{"formula": "(100) face of bare copper", "case": "ordered monolayer of the sulfonic acid C12H26O3S (R-SO3H → RSO3* + ½ H2, R = dodecyl), molecules packed at 3.94 per nm², 1 to a cell", "xc": "rev-vdW-DF2", "remark": "this kind of calculation missed its lab check", "SAM thickness (uncoated surface's top atom to molecules' top atom, H atoms excluded) [Å]": 14.0}